## (100) silicon substrate, originally bare with buckled dimers in a p(2×2) pattern, that has taken up 5.1 × 10¹⁴ H atoms cm⁻², recoil ejection of SiH from the surface, 1.18 nm² cell, 0 K, one simulation of a 9.696 eV kick along the outward normal to the whole SiH unit, which is anchored by 3 Si-Si bonds and whose Si sits 1.39 Å below the top atom
r2SCAN molecular dynamics results
max. SiH restoring force: 4.74 eV/Å
SiH height relative to its initial position at maximum force: 1.14 Å
SiH exit angle relative to the normal as it clears the surface: 47 degrees
surface-parallel component of the SiH translational energy at escape: 0.67 eV
ro-vibrational KE of SiH upon detachment from the surface: 0.19 eV
total kinetic energy of the slab atoms at the moment the SiH comes clear: 0.69 eV